First-principles data

chlorinated α-Al2O3(0001) (5.1 terminal Cl/nm², 5.1 bridging OH/nm²), surface Cl atom (bonded to Al; accepting an H bond from O; 0.2 Å below the adsorbate-free surface's top heavy atom) beside the adsorbed product of the step O-H* + SiH(NMe2)3 → O-SiH(NMe2)2* + HNMe2, adsorption density 0.73 nm⁻² by r2SCAN+rVV10 (remark: the product may have lower forms) => bond length Cl-Al 2.33 Å, hydrogen-bond length from H to its acceptor (accepted from O) 1.76 Å
isolated Sn adatom on single-layer MoSe2, without surface reaction by rev-vdW-DF2 (remark: the same calculation in r2SCAN+rVV10 missed its lab check; the program warned about an electronic state) => binding energy against the free atom (positive if bound) 1.12 eV
ion-pair production in the gas phase (e + WOF4(AsH3) → WOF3(AsH3)⁺ + F⁻ + e) by CCSD(T)//ωB97X-D3(BJ) (remark: not checked against measurements; some of this molecule's thresholds have a large triples correction) => thermochemical threshold energy at 0 K 9.29 eV
bare NiSi (010) substrate (Pnma axes, b < a, c), F atom (in C4F5; bonded to C; F-C 1.42 Å; one of 4 alike) of reacted hexafluorobutadiene (split into C4F5 (on Ni and Si) and F (on Si)), adsorption density 0.89 nm⁻² by PBEsol ΔSCF on r2SCAN+rVV10 geometries (remark: not checked against measurements; the thin slab distorts; the surface is metastable, as it has a lower form; other products may be lower) => core-level F 1s binding-energy shift (relative to F bonded to C in gaseous C4F6, F-C 1.31 Å, after adding the adsorbate-free surface's work function) -4.24 eV
SiO2(101) (α-cristobalite, 4.9 single silanols/nm²), band of the O-H stretch of weakly hydrogen-bonded OH bonded to Si (one mode per cell) at the reacting site after the step O-H* + Hf(OiPr)4 → O-Hf(OiPr)3* + iPrOH, simulation cell of 1.6 nm² by DFT (PBEsol) (remark: another conformer than in r2SCAN+rVV10; the product may have lower forms) => mean length of the stretching bonds 0.984 Å
(100) crystal plane of beta-phase ZrF4, as a surface, reaction Zr(CH3COO)3* + F* + CH3COOH(g) → Zr(CH3COO)4* + HF(g) at a top Zr atom (originally bonded to 6 F), cell area 1.54 nm² by rev-vdW-DF2//r2SCAN+rVV10 (remark: not checked against measurements; a state may be metastable) => reaction energy of the ligand's uptake 0.87 eV
O interstitial near the Al2SiO5/GaN(0001) interface, 0.4 Å into the amorphous Al2SiO5 from interface 2, the N face, (000-1), of GaN against Al2SiO5, bonded to 1 H + 1 N at charge 0, bonded to 2 Al at charge -2 by hybrid DFT (HSE06) (remark: one site in one model; a metastable level; includes a wider rearrangement of the stack; the defect moves or rebonds away from this site; this method missed its lab check) => transition level above valence band of GaN (0/-1) 0.82 eV, transition level below conduction band of GaN (0/-1) 2.39 eV, transition level above valence band of amorphous Al2SiO5 (0/-1) 1.76 eV, transition level below conduction band of amorphous Al2SiO5 (0/-1) 3.95 eV, transition level above valence band of GaN (-1/-2) 0.53 eV, transition level below conduction band of GaN (-1/-2) 2.68 eV
amorphous indium-gallium oxide (2:1 In:Ga), H atom (of a hydroxyl; nearest O at 0.992 and 1.80 Å; its O has In at 2.09 Å (which has 5 O), In at 2.14 Å (6 O), In at 2.55 Å (6 O)) at interstitial H (charge +1; as a hydroxyl; nearest metals In at 2.5 Å, In at 2.5 Å, In at 2.8 Å, In at 3.0 Å and In at 3.1 Å) by LAK on r2SCAN geometries (remark: such values missed their lab check, which had only other elements; a learned potential made the glass) => quadrupole coupling C_Q of ²H 0.215 MHz, field-gradient asymmetry η 0.08
Pca2₁ Hf0.75Zr0.25O2 with 3.12% Si on the cation sites, stress-free, one SQS (Hf23Zr8SiO64), homogeneous switching, polar layers become spacers and spacers become polar by HSE06 on r2SCAN+rVV10 geometries (remark: not checked against measurements; may be too low, as this method's own top may lie elsewhere; another path to the same state is lower) => switching barrier 26.6 meV per formula unit
wurtzite GaN [P63mc], Nb on Ga's site, in its lowest form at each charge by HSEsol (remark: not checked against measurements) => relaxation volume (charge 0) 6.5 Å³, slope of the formation energy with tensile biaxial strain in the (001) plane (charge 0) -191 meV/%, slope of the formation energy with tensile strain under uniaxial stress along [100] (charge 0) -64 meV/%
gas-phase reaction SiH2I2 + CH3SH → SiH2ISCH3 + HI by r2SCAN-D4//ωB97X-D3(BJ) (remark: the same calculation in ωB97M-V missed its lab check on activation energies; part of the path wasn't followed, so the barrier may be higher) => activation enthalpy at 298 K (from separated reactants, singlet path) 50.1 kJ/mol
(110)-oriented Si slab terminated with one H per top atom and then given 4.8 F-for-H substitutions per nm², recoil ejection of SiF from the surface, 1.25 nm² cell, 0 K, one simulation of a 9.502 eV kick along the outward normal to the whole SiF unit, which is anchored by 3 Si-Si bonds and whose Si sits 1.29 Å below the top atom by r2SCAN molecular dynamics => magnetic moment within the SiF's atomic spheres (at 101.49 fs) 0.14 μB
gaseous C2H6, name: ethane by binary-encounter-Bethe (BEB) theory on G0W0 levels//ωB97X-D3(BJ) (remark: this method missed its lab check) => peak total electron-impact ionization cross section 6.36 Å²
bare (110)-oriented RuO2 surface, ordered monolayer of the thiol C12H26S (R-SH → RS* + H*, R = dodecyl, H* on a surface anion), 2-molecule cell, 3.4 molecules/nm² by r2SCAN+rVV10 on rev-vdW-DF2 geometries (remark: this kind of calculation missed its lab check; r2SCAN+rVV10's magnetism here may be an artefact; such changes were mostly too negative; without spin, though the layer may be magnetic) => change in work function on coating -0.80 eV
monoclinic hafnium oxide, Sr_Hf–H_i complex, minimum-energy configuration at every charge state by hybrid DFT (HSE06) (remark: not checked against measurements) => lowest principal value of the elastic dipole (positive if it expands the crystal) (charge -1, Fermi level at the valence band top) 12.1 eV, middle principal value of the elastic dipole (positive if it expands the crystal) (charge -1, Fermi level at the valence band top) 18.7 eV, highest principal value of the elastic dipole (positive if it expands the crystal) (charge -1, Fermi level at the valence band top) 26.4 eV
unmodified nickel (111), ordered monolayer of the thiol C11H25NS (R-SH → RS* + ½ H2, R = 11-aminoundecyl), 2-molecule cell, 5.5 molecules/nm² by optB88-vdW on rev-vdW-DF2 geometries (remark: this kind of calculation missed its lab check; such changes were mostly too negative; noisy by about 0.05 eV) => change in work function on coating -1.61 eV
zinc sulfide (ZnS) [F-43m, No. 216], Al on Zn's site at the intrinsic stacking fault on (111), defect charge of +1 by HSE06 on r2SCAN geometries (remark: not checked against measurements) => segregation energy (on the site nearest the fault plane, negative if bound, from the side of the polar fault on which the guest's energy is lower) 0.005 eV, segregation energy (on the lowest site near the fault, negative if bound, from the side of the polar fault on which the guest's energy is lower) -0.012 eV
outdiffusion of atomic oxygen at the aluminum/nickel-terminated NiAl(110) surface, O coverage 5.7 atoms/nm² (4 per cell), most weakly bound atom moving from its most stable subsurface site (depth ≤ 2.15 Å) to its most stable surface site, the rest staying adsorbed by RPBE on rescaled rev-vdW-DF2 geometries (remark: not checked against measurements; the saddle leads to a state with another adatom moved; not the effective barrier, as the route passes a lower minimum that would trap the atom) => energy of the saddle point relative to the starting site (without zero-point energy) 0.34 eV
Cl loss from adsorbed SiH3Cl to give SiH3* and Cl* on the Co/Si termination of CoSi(100) in the presence of preadsorbed Si (13.7 atoms nm⁻²), A = 1.17 nm² by RPBE//rev-vdW-DF2 => reverse activation barrier from the separately adsorbed products 2.11 eV, energy of the transition state relative to the gas-phase reactant 0.94 eV
amorphous indium-zinc oxide (5:1 In:Zn), O atom (bonded to 4 In; 3.50 Å from the defect) at an O vacancy holding two H (charge +2; as one H on metal and a hydroxyl; the missing O was bonded to 2 In and 1 Zn; nearest metals Zn at 1.8 Å, In at 2.2 Å, In at 2.5 Å, In at 3.4 Å and In at 3.4 Å) by HSE06 on r2SCAN geometries (remark: such values missed their lab check; a learned potential made the glass) => quadrupole coupling C_Q of ¹⁷O 3.88 MHz
Ge:Be (Fd-3m, 3.12 at.% substitutional, N_Be = 1.4×10²¹ cm⁻³), neutral dopants on a regular lattice, r2SCAN cell of the dopant-free crystal, SOC off, L valley used for the CBM by DFT (r2SCAN) (remark: not checked against measurements) => shift of the valence band edge on doping (aligned at the host's cores) 0.232 eV, spectral weight kept by the valence band edge 96 %, share of the valence band edge on Be 3.0 %, shift of the conduction band edge on doping (aligned at the host's cores) 0.190 eV, spectral weight kept by the conduction band edge 95 %, share of the conduction band edge on Be 1.3 %
clean (110) face of GaAs, reaction AsH3(g) → AsH2* + H* (dissociative adsorption; AsH2 goes to the Ga atom and H to the P atom) at two bonded surface atoms (bare Ga and bare P), surface supercell of 1.35 nm² by HSE06-D3(BJ)//r2SCAN+rVV10 (remark: r2SCAN+rVV10 missed its lab check on barriers; the saddle may be that of another motion) => activation barrier (from an intermediate) 1.04 eV, transition-state energy (relative to the separated reactants) 0.07 eV, reverse barrier (from an intermediate) 0.42 eV
Ti3AlC–monoclinic HfO2–Ti3AlC junction with all three layers (001)-oriented, Al atom (bonded to 7 Ti at 2.72 to 2.90 Å, 1 Al at 2.74 Å and 1 Hf at 3.35 Å; bonded to the added Al; in the electrode's outer plane) at Al on Ti's site (in the electrode's outer plane) in a stack by r2SCAN ΔSCF (remark: atoms' shifts narrowly missed their lab check; one small model of the interface; the stack's own moments are left out; the frozen core made Al's shifts 12% off in test molecules) => core-level Al 2p binding-energy shift (relative to the mean line inside the electrode without the defect) -0.32 eV
InGaZnO4 (amorphous, initially bare) after HF adsorption to a surface coverage of 3.4 per square nanometer, cell area 1.16 nm² by r2SCAN+rVV10 (remark: a rebuilt layer, which a real surface needn't reach; from a provisional projection; one patch of a glass that a learned potential made) => mean F-Ga ICOHP (added F bonded to 1 Ga) -6.91 eV, mean F-Ga bond order ICOBI (added F bonded to 1 Ga) 0.65
bare Ir(111), ordered monolayer of the thiol C11H24S (R-SH → RS* + ½ H2, R = undecyl), 3.93 molecules per nm², 1 per cell by rev-vdW-DF2 (remark: not checked against measurements; a thicker slab probably binds a little more strongly) => reaction energy per molecule (from the uncoated surface and the gas, negative if favourable) -2.68 eV, reaction energy per area (from the uncoated surface and the gas, negative if favourable) -10.5 eV/nm²
vacant O site in amorphous In–Ga–Zn oxide (In:Ga:Zn = 3:1:1) by HISS (remark: a learned potential made the glass; not checked against measurements) => standard deviation over samples of the long-range migration barrier from the deepest site (charge +2) 0.28 eV
bare Mo(110), band of the symmetric Mo-N stretch of NH bonded to three Mo (one mode per cell) at the reacting site after the step NH2* → NH* + H* (earlier: NH2 is adsorbed alone), 1.1 nm² cell by r2SCAN+rVV10 (remark: the product may have lower forms) => mean length of the stretching bonds 2.103 Å, Cartesian force constant between the bond's two atoms (along the bond) 7.3 eV/Å²
CH3CH2I* → CH2CH2I* + H* on Ru(0001) at a MeCp precoverage of 1.9 nm⁻², A = 1.59 nm² by harmonic transition-state theory on RPBE//rev-vdW-DF2 (remark: an adsorbed state may be short-lived; the saddle is mainly another motion than the bond's breaking; further bonds break past the saddle) => log10 of the backward rate constant in s⁻¹ (300 °C, per site at unit coverages) 13.1
4H-silicon carbide, As_Si–Sc_Si complex, 4H polytype, charge +1, spin 1/2, on the hexagonal site of Si and the quasi-cubic site of Si, about Cs symmetry, nucleus: Sc with 5 C at 2.09 to 2.89 Å, part of the defect, 2.16 Å from the atom with the most spin by PBEsol on HSE06 geometries => net spin on the atom (in its Voronoi cell) 0.086 electrons
amorphous indium-zinc oxide (1:2 In:Zn), O atom (bonded to 2 In and 2 Zn; 2.57 Å from the defect) at interstitial H (charge -1; as a hydroxyl; nearest metals Zn at 2.5 Å, Zn at 2.6 Å, Zn at 2.6 Å, In at 2.7 Å and In at 2.7 Å) by LAK on r2SCAN geometries (remark: such values missed their lab check; a learned potential made the glass; it may ionize in a larger cell; metals trap two of the electrons, and in HSE06 such forms are almost never as stable as charge +1; includes a lasting rearrangement of the glass) => quadrupole coupling C_Q of ¹⁷O -2.33 MHz
Ga vacancy near the pseudomorphic Al0.5Ga0.5N/GaN(0001) interface, 1.6 Å deep on the Al0.5Ga0.5N side of interface 1 with Ga-polar (0001) GaN, 4 N neighbours by hybrid DFT (HSE06) (remark: one site in one model; this method missed its lab check) => isotropic N-14 hyperfine coupling of the atom with the most spin (charge state -1) 17.0 MHz
hydrogen-covered AlN(0001), reaction N2H4(g) + H* → N2H3* + H2(g) (exchange with a surface group; the molecule's H atom bonds to the surface group's H atom, and the rest of the molecule stays on the surface) at a surface Al atom, H on three of every four top atoms, 1.00 nm² cell by r2SCAN+rVV10 (remark: not checked against measurements; other bonds change too) => reaction energy (from the separated reactants to the separated products) -3.28 eV, reaction energy (from the separated reactants to the adsorbed products, before desorption) -3.64 eV, desorption energy of the gaseous product 0.36 eV